Relaxed structures from a DFT study of CH3CH2I adsorbed on Ru(0001) precovered with 1.9 chd per nm²

They can include metastable forms and reference structures, such as a clean host or a free molecule. Learned potentials proposed many of the starting structures, and made any amorphous part.

A slab (C20H29IRu100), relaxed in rev-vdW-DF2 with the first 50 atoms held:
150
Lattice="13.5531 0 0 -6.7765 11.7373 0 0 0 25" pbc="T T F"
Ru 0 1.565 6
Ru 2.711 1.565 6
Ru 5.421 1.565 6
Ru 8.132 1.565 6
Ru 10.842 1.565 6
Ru -1.355 3.912 6
Ru 1.355 3.912 6
Ru 4.066 3.912 6
Ru 6.777 3.912 6
Ru 9.487 3.912 6
Ru -2.711 6.26 6
Ru 0 6.26 6
Ru 2.711 6.26 6
Ru 5.421 6.26 6
Ru 8.132 6.26 6
Ru -4.066 8.607 6
Ru -1.355 8.607 6
Ru 1.355 8.607 6
Ru 4.066 8.607 6
Ru 6.776 8.607 6
Ru -5.421 10.955 6
Ru -2.711 10.955 6
Ru 0 10.955 6
Ru 2.711 10.955 6
Ru 5.421 10.955 6
Ru 1.355 0.782 8.138
Ru 4.066 0.782 8.138
Ru 6.777 0.782 8.138
Ru 9.487 0.782 8.138
Ru 12.198 0.782 8.138
Ru 0 3.13 8.138
Ru 2.711 3.13 8.138
Ru 5.421 3.13 8.138
Ru 8.132 3.13 8.138
Ru 10.843 3.13 8.138
Ru -1.355 5.477 8.138
Ru 1.355 5.477 8.138
Ru 4.066 5.477 8.138
Ru 6.777 5.477 8.138
Ru 9.487 5.477 8.138
Ru -2.711 7.825 8.138
Ru 0 7.825 8.138
Ru 2.711 7.825 8.138
Ru 5.421 7.825 8.138
Ru 8.132 7.825 8.138
Ru -4.066 10.172 8.138
Ru -1.355 10.172 8.138
Ru 1.355 10.172 8.138
Ru 4.066 10.172 8.138
Ru 6.777 10.172 8.138
Ru -0.004 1.57 10.274
Ru 2.717 1.563 10.287
Ru 5.417 1.561 10.276
Ru 8.132 1.565 10.303
Ru 10.843 1.566 10.264
Ru -1.357 3.913 10.253
Ru 1.353 3.915 10.272
Ru 4.071 3.907 10.259
Ru 6.773 3.914 10.269
Ru 9.482 3.917 10.275
Ru -2.713 6.254 10.279
Ru -0.003 6.262 10.278
Ru 2.701 6.266 10.274
Ru 5.421 6.253 10.281
Ru 8.13 6.255 10.269
Ru -4.067 8.62 10.262
Ru -1.349 8.612 10.28
Ru 1.356 8.614 10.255
Ru 4.058 8.609 10.277
Ru 6.785 8.601 10.262
Ru 0.002 10.95 10.266
Ru -5.432 10.952 10.265
Ru -2.705 10.959 10.269
Ru 2.714 10.953 10.279
Ru 5.412 10.956 10.266
Ru 1.353 0.809 12.306
Ru 6.786 0.784 12.34
Ru 9.482 0.789 12.34
Ru -0.046 3.131 12.332
Ru 8.128 3.125 12.341
Ru 10.874 3.119 12.32
Ru 5.427 3.156 12.324
Ru -1.341 5.473 12.321
Ru 4.084 5.493 12.314
Ru -2.67 7.795 12.311
Ru 0.011 7.82 12.332
Ru 2.687 7.813 12.329
Ru 5.375 7.809 12.309
Ru 1.337 10.146 12.327
Ru 4.085 0.813 12.405
Ru 12.25 0.801 12.378
Ru 2.71 3.143 12.353
Ru 9.52 5.446 12.397
Ru 1.343 5.491 12.377
Ru 6.736 5.503 12.39
Ru 8.109 7.798 12.369
Ru -1.352 10.119 12.375
Ru -4.024 10.162 12.377
Ru 4.024 10.162 12.405
Ru 6.763 10.204 12.368
H 9.712 0.597 14.389
H 6.537 0.698 14.377
H 8.27 3.41 14.4
C 7.953 7.161 14.447
C 6.316 10.668 14.449
C 3.237 0.011 14.494
C 12.771 0.39 14.462
C 6.869 6.133 14.48
C 9.295 6.613 14.478
C 5.154 9.802 14.494
C -1.925 9.874 14.465
C -3.355 10.311 14.45
C 4.339 0.927 14.583
C 9.552 5.205 14.576
C 3.817 10.311 14.588
H 2.235 0.395 14.729
H 0.105 0.993 14.722
I 1.699 4.147 14.694
H -3.427 7.298 14.693
H 5.314 8.737 14.716
H -1.831 8.806 14.725
H 5.902 6.591 14.752
H 4.067 1.945 14.88
H 10.58 4.944 14.855
H 3.061 9.574 14.88
H 7.803 8.101 15.001
H -4.094 9.713 15.006
H 7.201 10.318 15.002
C 5.688 0.456 15.094
C 8.485 4.269 15.111
H 4.199 5.11 15.131
H 2.71 7.168 15.137
C 3.566 11.716 15.104
C 11.626 0.745 15.416
H 11.438 1.831 15.407
C 7.173 4.977 15.438
H -0.014 10.331 15.404
C -1.052 10.701 15.412
H 6.345 4.249 15.451
C 3.374 5.244 15.845
H 5.97 1.054 15.982
H 8.875 3.738 16
H 2.914 11.664 15.998
C 2.981 6.672 16.089
H 11.948 0.476 16.445
H -1.441 10.559 16.444
H 7.253 5.398 16.464
H 3.83 7.233 16.52
H 3.513 4.629 16.744
H 2.131 6.76 16.783

A slab (C20H29IRu100), relaxed in rev-vdW-DF2 with the first 50 atoms held:
150
Lattice="13.5531 0 0 -6.7765 11.7373 0 0 0 25" pbc="T T F"
Ru 0 1.565 6
Ru 2.711 1.565 6
Ru 5.421 1.565 6
Ru 8.132 1.565 6
Ru 10.842 1.565 6
Ru -1.355 3.912 6
Ru 1.355 3.912 6
Ru 4.066 3.912 6
Ru 6.777 3.912 6
Ru 9.487 3.912 6
Ru -2.711 6.26 6
Ru 0 6.26 6
Ru 2.711 6.26 6
Ru 5.421 6.26 6
Ru 8.132 6.26 6
Ru -4.066 8.607 6
Ru -1.355 8.607 6
Ru 1.355 8.607 6
Ru 4.066 8.607 6
Ru 6.776 8.607 6
Ru -5.421 10.955 6
Ru -2.711 10.955 6
Ru 0 10.955 6
Ru 2.711 10.955 6
Ru 5.421 10.955 6
Ru 1.355 0.782 8.138
Ru 4.066 0.782 8.138
Ru 6.777 0.782 8.138
Ru 9.487 0.782 8.138
Ru 12.198 0.782 8.138
Ru 0 3.13 8.138
Ru 2.711 3.13 8.138
Ru 5.421 3.13 8.138
Ru 8.132 3.13 8.138
Ru 10.843 3.13 8.138
Ru -1.355 5.477 8.138
Ru 1.355 5.477 8.138
Ru 4.066 5.477 8.138
Ru 6.777 5.477 8.138
Ru 9.487 5.477 8.138
Ru -2.711 7.825 8.138
Ru 0 7.825 8.138
Ru 2.711 7.825 8.138
Ru 5.421 7.825 8.138
Ru 8.132 7.825 8.138
Ru -4.066 10.172 8.138
Ru -1.355 10.172 8.138
Ru 1.355 10.172 8.138
Ru 4.066 10.172 8.138
Ru 6.777 10.172 8.138
Ru 0.006 1.569 10.25
Ru 8.124 1.569 10.249
Ru 2.719 1.571 10.261
Ru 5.416 1.558 10.258
Ru 10.848 1.57 10.277
Ru -1.355 3.919 10.277
Ru 1.361 3.917 10.281
Ru 4.065 3.901 10.283
Ru 6.768 3.905 10.28
Ru 9.487 3.911 10.273
Ru -2.707 6.268 10.255
Ru -0.001 6.269 10.288
Ru 2.703 6.264 10.269
Ru 5.424 6.263 10.279
Ru 8.13 6.268 10.281
Ru -4.082 8.598 10.29
Ru -1.362 8.601 10.252
Ru 1.358 8.595 10.265
Ru 4.072 8.611 10.28
Ru 6.773 8.617 10.26
Ru 0.021 10.941 10.276
Ru 2.706 10.945 10.291
Ru -5.419 10.96 10.253
Ru -2.707 10.957 10.284
Ru 5.432 10.955 10.266
Ru 1.336 0.801 12.306
Ru 4.089 0.788 12.337
Ru 6.807 0.771 12.305
Ru 12.235 0.788 12.31
Ru -0.013 3.125 12.323
Ru 8.121 3.148 12.323
Ru 6.804 5.431 12.312
Ru -1.371 5.466 12.33
Ru 1.315 5.455 12.316
Ru 4.083 5.502 12.322
Ru 9.5 5.472 12.323
Ru -2.708 7.791 12.319
Ru 5.421 7.808 12.345
Ru -4.056 10.196 12.319
Ru -1.359 10.18 12.315
Ru 4.107 10.211 12.305
Ru 9.51 0.782 12.352
Ru 5.443 3.105 12.437
Ru 10.866 3.137 12.377
Ru 2.768 7.831 12.35
Ru 8.127 7.777 12.445
Ru 1.4 10.173 12.438
Ru 2.681 3.186 12.477
Ru -0.045 7.797 12.485
Ru 6.787 10.232 12.504
H 4.021 5.749 14.242
H -3.818 10.241 14.238
C 6.79 8.115 14.341
C 1.769 8.752 14.315
H -1.492 10.312 14.264
C 4.356 2.107 14.377
H 2.817 8.37 14.433
H 4.553 1.022 14.524
C 2.981 2.551 14.537
H 5.959 7.39 14.49
C 0.698 7.781 14.518
C 6.46 9.528 14.531
C 5.448 3.028 14.609
C 2.695 3.953 14.586
C 8.134 7.652 14.614
C -0.652 8.243 14.602
C 1.544 10.151 14.605
C -6.04 10.494 14.603
I 9.843 2.182 14.691
H 2.231 1.817 14.847
H 6.397 2.562 14.902
H 1.689 4.22 14.925
H 8.228 6.596 14.897
H 0.966 6.776 14.859
H 5.459 9.77 14.903
H 2.435 10.726 14.884
C 3.789 4.923 15
H -1.384 7.51 14.956
C -0.924 9.678 15.024
C -4.643 10.049 15.004
H -6.321 11.483 14.977
H -0.561 2.809 15.132
H 11.938 0.502 15.197
C 5.099 4.257 15.423
H 5.926 4.987 15.385
H -3.512 8.242 15.424
C -4.558 8.584 15.438
C 0.323 10.46 15.445
H 0.113 11.544 15.427
H 3.405 5.555 15.823
H -4.286 10.707 15.819
C 11.643 1.306 15.887
H -1.655 9.671 15.854
C -0.87 2.368 16.099
H 4.999 3.945 16.485
H -4.899 8.518 16.493
H 0.555 10.199 16.499
H 0.034 1.938 16.568
H -1.233 3.179 16.75
H 11.172 0.912 16.796

A slab (C20H29IRu100), relaxed in rev-vdW-DF2 with the first 50 atoms held:
150
Lattice="13.5531 0 0 -6.7765 11.7373 0 0 0 25" pbc="T T F"
Ru 0 1.565 6
Ru 2.711 1.565 6
Ru 5.421 1.565 6
Ru 8.132 1.565 6
Ru 10.842 1.565 6
Ru -1.355 3.912 6
Ru 1.355 3.912 6
Ru 4.066 3.912 6
Ru 6.777 3.912 6
Ru 9.487 3.912 6
Ru -2.711 6.26 6
Ru 0 6.26 6
Ru 2.711 6.26 6
Ru 5.421 6.26 6
Ru 8.132 6.26 6
Ru -4.066 8.607 6
Ru -1.355 8.607 6
Ru 1.355 8.607 6
Ru 4.066 8.607 6
Ru 6.776 8.607 6
Ru -5.421 10.955 6
Ru -2.711 10.955 6
Ru 0 10.955 6
Ru 2.711 10.955 6
Ru 5.421 10.955 6
Ru 1.355 0.782 8.138
Ru 4.066 0.782 8.138
Ru 6.777 0.782 8.138
Ru 9.487 0.782 8.138
Ru 12.198 0.782 8.138
Ru 0 3.13 8.138
Ru 2.711 3.13 8.138
Ru 5.421 3.13 8.138
Ru 8.132 3.13 8.138
Ru 10.843 3.13 8.138
Ru -1.355 5.477 8.138
Ru 1.355 5.477 8.138
Ru 4.066 5.477 8.138
Ru 6.777 5.477 8.138
Ru 9.487 5.477 8.138
Ru -2.711 7.825 8.138
Ru 0 7.825 8.138
Ru 2.711 7.825 8.138
Ru 5.421 7.825 8.138
Ru 8.132 7.825 8.138
Ru -4.066 10.172 8.138
Ru -1.355 10.172 8.138
Ru 1.355 10.172 8.138
Ru 4.066 10.172 8.138
Ru 6.777 10.172 8.138
Ru -0.009 1.565 10.287
Ru 2.711 1.563 10.279
Ru 5.417 1.562 10.273
Ru 8.128 1.571 10.297
Ru 10.857 1.553 10.289
Ru -1.355 3.91 10.252
Ru 1.35 3.913 10.275
Ru 4.074 3.907 10.255
Ru 6.774 3.917 10.266
Ru 9.488 3.913 10.28
Ru -2.712 6.255 10.278
Ru -0.004 6.261 10.277
Ru 2.702 6.266 10.271
Ru 5.422 6.257 10.278
Ru 8.131 6.255 10.268
Ru -4.062 8.618 10.259
Ru -1.35 8.612 10.28
Ru 1.359 8.615 10.256
Ru 4.055 8.62 10.286
Ru 6.783 8.603 10.278
Ru 0.003 10.948 10.265
Ru 5.414 10.941 10.271
Ru -5.426 10.956 10.263
Ru -2.703 10.959 10.267
Ru 2.708 10.957 10.252
Ru 1.369 0.808 12.305
Ru 6.775 0.79 12.333
Ru 9.469 0.793 12.331
Ru -0.032 3.128 12.336
Ru 2.712 3.148 12.35
Ru 8.119 3.133 12.335
Ru 10.875 3.127 12.321
Ru 5.431 3.159 12.32
Ru -1.341 5.472 12.321
Ru 4.086 5.49 12.31
Ru -2.666 7.793 12.313
Ru 0.011 7.82 12.33
Ru 2.695 7.811 12.33
Ru 5.373 7.808 12.311
Ru 1.346 10.14 12.324
Ru 6.812 10.175 12.345
Ru 4.078 0.818 12.404
Ru 9.515 5.444 12.4
Ru 1.338 5.492 12.374
Ru 6.734 5.512 12.392
Ru 8.111 7.81 12.362
Ru -1.35 10.124 12.373
Ru -4.027 10.168 12.374
Ru 12.248 0.78 12.457
Ru 4.02 10.142 12.478
H 9.25 0.916 14.243
H 6.547 0.698 14.36
H 8.197 3.468 14.424
C 7.955 7.219 14.444
C -3.369 10.357 14.445
C 5.815 11.165 14.351
C 3.243 0.064 14.486
C 6.849 6.215 14.464
C 9.286 6.647 14.472
C -1.944 9.903 14.463
C 4.753 10.172 14.521
H 6.859 10.801 14.499
C 12.319 0.819 14.632
C 4.356 0.964 14.58
C 9.514 5.233 14.579
C 3.39 10.602 14.589
H 2.243 0.464 14.715
I 1.72 4.17 14.695
H 5.89 6.704 14.72
H -3.423 7.316 14.69
H -1.865 8.834 14.727
H -0.372 1.427 14.928
H 4.1 1.988 14.87
H 10.536 4.957 14.869
H 5.035 9.175 14.875
H 2.67 9.856 14.939
C 9.849 0.294 14.996
H 7.821 8.16 15
H -4.111 9.775 15.015
C 5.698 0.475 15.086
C 8.426 4.327 15.127
H 4.172 5.263 15.14
H 2.601 7.256 15.111
C 11.068 1.108 15.434
H 10.835 2.186 15.396
H 6.283 4.346 15.446
C 7.122 5.061 15.436
H -0.03 10.334 15.407
C -1.063 10.72 15.41
H 9.102 0.265 15.812
C 3.335 5.363 15.846
H 5.996 1.073 15.969
H 8.8 3.81 16.033
C 2.873 6.775 16.071
H -1.457 10.589 16.441
H 11.282 0.867 16.496
H 7.198 5.489 16.459
H 3.686 7.374 16.52
H 2.005 6.827 16.745
H 3.496 4.768 16.754

A slab (C20H29IRu100), relaxed in rev-vdW-DF2 with the first 50 atoms held:
150
Lattice="13.5531 0 0 -6.7765 11.7373 0 0 0 25" pbc="T T F"
Ru 0 1.565 6
Ru 2.711 1.565 6
Ru 5.421 1.565 6
Ru 8.132 1.565 6
Ru 10.842 1.565 6
Ru -1.355 3.912 6
Ru 1.355 3.912 6
Ru 4.066 3.912 6
Ru 6.777 3.912 6
Ru 9.487 3.912 6
Ru -2.711 6.26 6
Ru 0 6.26 6
Ru 2.711 6.26 6
Ru 5.421 6.26 6
Ru 8.132 6.26 6
Ru -4.066 8.607 6
Ru -1.355 8.607 6
Ru 1.355 8.607 6
Ru 4.066 8.607 6
Ru 6.776 8.607 6
Ru -5.421 10.955 6
Ru -2.711 10.955 6
Ru 0 10.955 6
Ru 2.711 10.955 6
Ru 5.421 10.955 6
Ru 1.355 0.782 8.138
Ru 4.066 0.782 8.138
Ru 6.777 0.782 8.138
Ru 9.487 0.782 8.138
Ru 12.198 0.782 8.138
Ru 0 3.13 8.138
Ru 2.711 3.13 8.138
Ru 5.421 3.13 8.138
Ru 8.132 3.13 8.138
Ru 10.843 3.13 8.138
Ru -1.355 5.477 8.138
Ru 1.355 5.477 8.138
Ru 4.066 5.477 8.138
Ru 6.777 5.477 8.138
Ru 9.487 5.477 8.138
Ru -2.711 7.825 8.138
Ru 0 7.825 8.138
Ru 2.711 7.825 8.138
Ru 5.421 7.825 8.138
Ru 8.132 7.825 8.138
Ru -4.066 10.172 8.138
Ru -1.355 10.172 8.138
Ru 1.355 10.172 8.138
Ru 4.066 10.172 8.138
Ru 6.777 10.172 8.138
Ru 0 1.571 10.241
Ru 6.773 3.907 10.245
Ru 1.359 8.607 10.239
Ru 2.714 1.562 10.284
Ru 5.425 1.561 10.268
Ru 8.131 1.571 10.293
Ru 10.847 1.556 10.289
Ru -1.353 3.91 10.265
Ru 1.345 3.912 10.273
Ru 4.065 3.902 10.274
Ru 9.482 3.905 10.264
Ru 8.148 6.246 10.289
Ru -2.721 6.262 10.281
Ru -0.003 6.263 10.278
Ru 2.716 6.264 10.265
Ru 5.419 6.256 10.275
Ru -4.067 8.607 10.256
Ru -1.352 8.627 10.29
Ru 4.066 8.614 10.268
Ru 6.786 8.61 10.277
Ru -5.44 10.945 10.291
Ru -2.71 10.947 10.281
Ru 0.009 10.957 10.264
Ru 2.703 10.952 10.291
Ru 5.415 10.959 10.262
Ru 1.369 0.776 12.323
Ru 4.036 0.802 12.314
Ru 6.733 0.796 12.349
Ru 9.488 0.78 12.309
Ru -0.038 3.141 12.323
Ru 5.407 3.109 12.317
Ru 10.886 3.153 12.344
Ru -1.331 5.504 12.305
Ru 4.085 5.495 12.308
Ru 6.751 5.48 12.33
Ru -2.719 7.834 12.327
Ru 0.003 7.814 12.323
Ru 2.748 7.817 12.308
Ru 5.42 7.772 12.306
Ru 8.15 7.821 12.326
Ru 4.077 10.123 12.342
Ru -4.069 10.156 12.328
Ru 2.724 3.126 12.365
Ru 1.357 5.487 12.354
Ru 9.54 5.487 12.446
Ru 6.771 10.112 12.448
Ru -1.391 10.204 12.448
Ru 12.188 0.821 12.484
Ru 8.093 3.096 12.481
Ru 1.407 10.156 12.478
H 1.584 0.856 14.245
H 0.025 7.532 14.224
C 9.917 4.131 14.325
H 6.588 5.621 14.27
C 5.432 10.418 14.334
C -0.427 11.169 14.346
C 11.861 0.093 14.51
H 6.115 0.507 14.506
C 8.858 3.138 14.511
H 10.966 3.775 14.46
H 4.616 9.68 14.491
C 0.971 10.769 14.513
C 12.9 1.071 14.599
C 7.498 3.571 14.597
C 9.66 5.526 14.613
C 1.306 9.379 14.581
C 6.782 9.972 14.611
C -1.484 10.218 14.617
I 1.705 4.216 14.682
H 10.859 0.324 14.886
H 9.148 2.148 14.877
H -3.016 6.116 14.906
H 6.878 8.919 14.905
H -2.443 10.653 14.921
H 1.672 11.52 14.892
C 0.749 0.64 14.997
H -0.951 2.049 14.988
H 6.78 2.833 14.966
C 7.197 5.002 15.013
C 0.24 8.37 14.975
H 2.307 9.148 14.957
H 3.451 6.933 15.126
H 4.336 4.557 15.254
C 8.422 5.817 15.431
H 8.186 6.894 15.393
H -1.89 8.232 15.359
C -1.09 8.991 15.409
H -4.856 10.596 15.386
C -5.912 10.914 15.424
H 1.093 1.295 15.819
H 6.474 4.972 15.849
H 0.642 7.741 15.791
C 3.54 4.927 15.914
C 3.522 6.418 16.102
H 8.651 5.579 16.492
H -1.001 9.288 16.475
H -6.229 10.837 16.486
H 4.463 6.759 16.574
H 2.69 6.744 16.744
H 3.461 4.333 16.833
